Crystal & System & Functional & Remark & Trap energy ET − EV for the +2/+1 transition, referenced to the Si valence band [eV] \\
\hline
interstitial Fe near the interface of SiO2 on Si(001) (model 2) & 1.5 Å into the Si from interface 1, bonded to 4 O at charge +2, bonded to 6 Si at charge -2 & HISS & one site in one model; includes a wider rearrangement of the stack; the defect moves or rebonds away from this site; a charge may be bound only by the small cell; its depth differs with its charge & 0.30 \\